DFT-r2SCAN gives the (103) surface of GdBe2Ge2 (I4/mmm) a work function φ of 4.02 eV.
DFT-r2SCAN gives the (110) facet of SrCoGe2 (strontium cobalt germanide) (Cmcm) a work function φ of 2.65 eV.
DFT-r2SCAN gives the (101) facet of FeCoAl2 intermetallic (I4/mmm) a work function φ of 3.98 eV.
DFT-r2SCAN predicts that the (211) facet of Ti2FeCo intermetallic (Fm-3m) has a work function φ of 3.73 eV.
DFT-r2SCAN gives the (11-21) surface of V2Re (P-3m1) a work function φ of 4.07 eV.
DFT-r2SCAN gives the OsAlLaBaSiO3(001) surface (P4/nmm) a work function φ of 1.81 eV.
DFT-r2SCAN predicts that the (10-11) facet of SmZr2N3 (samarium zirconium nitride) (P-3m1) has a work function φ of 2.16 eV.
DFT-r2SCAN gives the (10-10) facet of Ni2Al2Si (nickel aluminum silicide) (P-3m1) (spin polarisation off) a work function φ of 4.88 eV.
DFT-r2SCAN gives the (0001) facet of KMn3Sb4 (potassium manganese antimonide) (P-3m1) a work function φ of 1.63 eV.
DFT-r2SCAN predicts that the (10-10) facet of LuGa3 intermetallic (P6_3/mmc) has a work function φ of 4.49 eV.
DFT-PBEsol predicts that the (10-13) surface of NpPt3 (P63/mmc) has a work function φ of 4.18 eV.
r2SCAN+rVV10 gives the (021) surface of CaSn2Bi (Cmcm) a work function φ of 4.08 eV.
DFT-r2SCAN gives the (105) surface of Ba3Zr2O6 (I4/mmm) a work function φ of 2.50 eV.
DFT-r2SCAN predicts that the (101) facet of ZrCuGe2 (zirconium copper germanide) (P4/nmm) has a work function φ of 4.90 eV.
DFT-r2SCAN gives the (11-20) surface of ScNbFeAl3 (P-3m1) a work function φ of 4.14 eV.
DFT-r2SCAN gives the (10-10) facet of kotulskite (PdTe) a work function φ of 4.93 eV.
DFT-r2SCAN predicts that the (01-12) surface of Fe2Co (P-3m1) has a work function φ of 4.32 eV.
DFT-r2SCAN gives the (101) facet of YAu3 intermetallic (I4/mmm) a work function φ of 4.65 eV.
DFT-r2SCAN predicts that the (0001) surface of RuPt (R-3m) has a work function φ of 5.44 eV.
DFT-r2SCAN gives the (010) facet of TaZnGa2 intermetallic (Cmmm) a work function φ of 4.85 eV.
DFT-r2SCAN gives the (0001) surface of Mg2PtGa (P63/mmc) a work function φ of 3.03 eV.
DFT-r2SCAN gives the (110) facet of CaGaN (calcium gallium nitride) (P4/nmm) a work function φ of 3.34 eV.
r2SCAN+D4 gives the TiAlTeSe2Cl(0001) surface (P-3m1) a work function φ of 6.53 eV.
DFT-r2SCAN predicts that the (110) facet of TaMnSb (tantalum manganese antimonide) (F-43m) has a work function φ of 4.40 eV.
DFT-r2SCAN gives the (112) surface of ZrAl2Ge (I4/mmm) a work function φ of 4.27 eV.
DFT-r2SCAN gives the (130) facet of Ta4C5 (tantalum carbide) (I4/m) a work function φ of 4.63 eV.
DFT-r2SCAN gives the (114) surface of TaGaAs (I4/mmm) a work function φ of 4.15 eV.
DFT-r2SCAN predicts that the (116) facet of SrCu2Al2 intermetallic (I4/mmm) has a work function φ of 3.36 eV.
r2SCAN+rVV10 gives the (01-12) facet of Al2O (aluminum oxide) (P-3m1) a work function φ of 3.95 eV.
r2SCAN+rVV10 predicts that the alpha-Hg(10-11) surface (R-3m) has a work function φ of 4.25 eV. Measurements on Hg (solid, R-3m) find a work function of 4.49 eV (83 to 234 K, photoelectric threshold).
DFT-r2SCAN predicts that the (01-11) surface of NaAg2Te2 (P-3m1) has a work function φ of 5.23 eV.
DFT-r2SCAN gives the (100) surface of cubic perovskite BaNbO3 (Pm-3m) a work function φ of 1.83 eV.